DFT results

When ordered In0.5Ga1.5O3 (space group R3) is calculated with DFT (PBE), the bulk modulus is 179 GPa. When Sc2Y2Si3 (space group P-6m2) is calculated with DFT (PBEsol), the bulk modulus is 66 GPa. We ran MEAM (force field) on zinc-blende silicon carbide and found that its bulk modulus is 230 GPa. In experiments on it, the bulk modulus is 225 GPa (cubic). When akimotoite (MgSiO3) (space group R-3) is calculated with DFT (PBE), the bulk modulus is 191 GPa. Experiment gives MgSiO3 (R-3) a bulk modulus of 210 GPa (akimotoite, isothermal, from P-V-T fit). When WGeSi (space group C2/m) is calculated with PET-OMAD-S (machine-learned potential), the bulk modulus is 200 GPa. When PtIrSi2 (space group Pmc2_1) is calculated with PET-OMat-S (machine-learned potential), the bulk modulus is 196 GPa. When Ga2AlIn3Sb6 (space group C2) is calculated with PET-OMAD-S (machine-learned potential), the bulk modulus is 43 GPa. When Ta2RuCo (space group P4/mmm) is calculated with DFT (PBEsol) (remark: not the ground state), the bulk modulus is 226 GPa. We ran PET-OMat-S (machine-learned potential) on Ga2CrNb5 (space group P-4m2) and found that its bulk modulus is 142 GPa. We ran PET-OMat-S (machine-learned potential) on ordered Cd0.5Zn0.5S0.5Se0.5 (space group Pmm2) and found that its bulk modulus is 54 GPa. We ran SevenNet-0 (machine-learned potential) on Cr3TiCu2S8 (space group R-3m) and found that its bulk modulus is 94 GPa. We ran DFT (PBEsol) on SnSi2Ge3 (space group P3m1) and found that its bulk modulus is 68 GPa. When RuRhAl2 (space group P4/mmm) is calculated with DFT (PBEsol), the bulk modulus is 217 GPa. When VTiC2 (space group P4/mmm) is calculated with PET-OMAD-S (machine-learned potential), the bulk modulus is 254 GPa. When LiNa3O2 (space group Ibam) is calculated with DFT (PBE), the bulk modulus is 35 GPa. When GaAl5P2As4 (space group Cm) is calculated with PET-OMat-S (machine-learned potential), the bulk modulus is 70 GPa. When TiVSi2 (space group Immm) is calculated with PET-OMat-S (machine-learned potential), the bulk modulus is 149 GPa. When ordered K0.5Rb0.5SrCl3 (space group Cmmm) is calculated with DFT (PBE), the bulk modulus is 20 GPa. We ran MACE-MPA-0 (machine-learned potential) on AlCu2Ni (space group R-3m) and found that its bulk modulus is 131 GPa. When SnHfS2Se2 (space group P2/m) is calculated with PBE+D3(BJ), the bulk modulus is 36 GPa. When ordered CuIn0.5Ga0.5O2 (space group P-3m1) is calculated with DFT (PBEsol), the bulk modulus is 146 GPa. When AlGaInAs3 (space group Imm2) is calculated with PET-OMat-S (machine-learned potential), the bulk modulus is 58 GPa. We ran DFT (PBEsol) on Si3CO8 (space group C2) and found that its bulk modulus is 33 GPa. We ran DFT (PBEsol) on TaMoC2 (space group Imm2) and found that its bulk modulus is 337 GPa.